## NbMoC (space group P4/nmm, no. 129)
PBEsol results
volume: 12.7 Å³ per atom